wurtzite AlN with Mg on 8.33% of the cation sites and Zr on 8.33% of the cation sites, (0001) film at 0% biaxial strain, one quasi-random Al40Mg4Zr4N48 cell, uniform polarization reversal through the layered hexagonal structure by GGA-PBEsol (remark: not checked against measurements) -> barrier height for polarization switching 288.0 meV per formula unit, E_reversed − E_initial (dopants fixed in place) 3.6 meV per formula unit, half the switched polarization along c 122.5 μC cm⁻²
Mg-Zr co-doped wurtzite AlN with 16.7% Mg and 16.7% Zr on the cation sites, (0001) film with ε_xx = ε_yy = -1% in the film plane, one Al32Mg8Zr8N48 SQS supercell, all dipoles reversed together via the layered hexagonal structure by r2SCAN meta-GGA (remark: not checked against measurements) -> barrier height for polarization switching 328.8 meV per formula unit, E_reversed − E_initial (dopants fixed in place) -5.5 meV per formula unit, half the switched polarization along c 121.1 μC cm⁻²
polar orthorhombic (Pca21) Hf0.5Zr0.5O2 with La on 6.25% of the cation sites, Ce on 3.12% of the cation sites and compensating vacancies on 1.56% of the O sites, stress-free, one quasi-random Zr15Hf14La2CeO63 cell, uniform polarization reversal with the polar and spacer layers swapping roles by HSE06 on r2SCAN+rVV10 geometries (remark: not checked against measurements) -> barrier height for polarization switching 41.2 meV per formula unit
HfO2 (polar orthorhombic Pca2₁) doped with Gd on 6.25% of the cation sublattice and charge-balanced by vacancies on 1.56% of O sites, (111) thin film, in-plane biaxial strain +1%, one Hf30Gd2O63 quasirandom supercell, homogeneous ferroelectric switching along the polar/spacer layer-exchange path by r2SCAN meta-GGA (remark: not checked against measurements; another path to the same state is lower) -> barrier height for polarization switching 62.9 meV per formula unit
Mg,Mo-codoped polar orthorhombic ZrO2 (Pca2₁) with 6.25% Mg and 6.25% Mo on the cation sites, stress-free, one Zr28Mg2Mo2O64 SQS, homogeneous ferroelectric reversal along the tetragonal-mediated path by GGA-PBEsol (remark: not checked against measurements) -> barrier height for polarization switching 24.8 meV per formula unit, E_reversed − E_initial (dopants fixed in place) -0.9 meV per formula unit, half the switched polarization along c 53.5 μC cm⁻²
Ba,Mo-codoped polar orthorhombic ZrO2 (Pca2₁) with 3.12% Ba and 3.12% Mo on the cation sites, σ = 0, Zr30BaMoO64 SQS (one configuration), lowest path found for P reversal of 32 f.u., no constraint on the path by DFT-LDA (remark: not checked against measurements) -> barrier height for polarization switching 16.0 meV per formula unit
Sc,W-codoped polar orthorhombic HfO2 (Pca2₁) with 6.25% Sc and 3.12% W on the cation sites, σ = 0, Hf29Sc2WO64 SQS (one configuration), lowest path found for P reversal of 32 f.u., no constraint on the path by GGA-PBEsol (remark: not checked against measurements) -> barrier height for polarization switching 57.1 meV per formula unit
O-doped wurtzite AlN with O on 6.25% of anion sites and charge-compensating vacancies on 2.08% of cation sites, (0001) film at +2% biaxial strain, Al47N45O3 cell, lowest unconstrained path found for polarization reversal in 48 formula units by GGA-PBEsol (remark: not checked against measurements) -> barrier height for polarization switching 72.3 meV per formula unit